AlLa3O6 (space group Cmc21) by r2SCAN + spin-orbit coupling -> SOC-induced valence-band spin splitting 12 meV, spin-splitting coefficient αVB 0.13 eV Å, spin-orbit-induced spin splitting in the conduction band 0.00 meV
AtHgTl (space group P4/nmm) by r2SCAN + spin-orbit coupling -> SOC-induced valence-band spin splitting 0.00 meV, spin-splitting coefficient αVB 0.00 eV Å, spin-orbit-induced spin splitting in the conduction band 0.00 meV, CB spin-splitting coefficient α 0.00 eV Å